With PET-MAD-S 1.6+D3(BJ) (machine-learned potential), we obtain for K2CsAt3 in P-3m1 a heat of formation of -1.6 eV/atom.

Calculations on InCu5Au6 in P2/m with vdW-DF3-opt2 yield a theoretical energy gap of 0.0 eV.

With PBEsol, we obtain for the neutral point defect v_Pd (site 1 of 3) in Pd12Sr in Immm (26-atom supercell) a near-Fermi-level density of states (DOS, window half-width ≈ 0.4 eV) of 1.409 states/eV per atom.

With r²SCAN+D3(BJ), we obtain for a neutral As-on-In antisite (site 3 of 4) in In4AlP2As3 in Imm2 (30-atom cell, from the pure elements) a formation energy of 2.3 eV.

Calculations on a neutral Ti-on-Cu antisite (9-fold site) in MgTiCu4 in P4/mmm (24-atom cell) with MS1 (remark: doubtful) yield a total spin moment m_s of the cell of 4.511 Bohr magnetons.

Calculations on the point defect Pb_Ge in Cr3Ge in Pm-3n (1-in-8 replacement) with SG4 (remark: doubtful: it includes the strain energy of another functional's geometry) yield an energy of substitution of 3.5 eV.

Calculations on the (110) surface of MgZr4Zn in P4/mmm (8.9 Å film) with PBEsol yield a near-Fermi-level density of states (DOS, window half-width ≈ 0.2 eV) of 1.419 states/eV per atom.

With HSE06, we obtain for ordered MoS0.5Te1.5 in Pmn2_1 a theoretical E_g^dir of 1.304 eV.

With r²SCAN+rVV10, we obtain for the neutral point defect Si_N (next to 2 Si) in ordered Sn0.5Ge0.5Si2N4 in I-4 (28-atom supercell) a total spin moment m_s of the cell of 1 Bohr magnetons and a highest spin moment of any atom of 0.195 Bohr magnetons.

With r2SCAN, we obtain for Zn2BaSb2 (010) in Pnma (slab thickness = 6.7 Å) a mean NN distance of 2.797 Å, a height difference between the highest and lowest nuclei in the film of 4.898 Å and a minimum interatomic distance of 2.607 Å.

With HSE06, we obtain for TiBaS4 (001) in C2/c (slab thickness = 8.3 Å) a valence band maximum below the vacuum level of 5.7 eV.

With r2SCAN, we obtain for the neutral point defect Ga_Y in GaIr4Y2Ge3 in P-4m2 (30-atom supercell) a near-Fermi-level density of states (DOS, window half-width ≈ 0.4 eV) of 0.410 states/eV per atom.